{"formula": "In₅As₃S₂O", "sg": "Pmm2", "xc": "r²SCAN", "mean distance from O to its 2 nearest neighbours [Å]": 1.984}
{"formula": "Ag2Al2SO3", "sg": "Pc", "xc": "HSE", "mean distance from O to its 2 nearest neighbours [Å]": 1.740, "mean distance from S to its 2 nearest neighbours [Å]": 2.320}